DFT results

periclase (MgO), B_Mg–Sc_Mg complex, charge 0, atom: Sc with 6 O at 2.02 to 2.48 Å, part of the defect by HSE06 ΔSCF on r²SCAN geometries (remark: such values missed their lab check, which had only other elements) → Sc 2p BE shift referenced to the scandium-on-magnesium defect with charge +1 -2.15 eV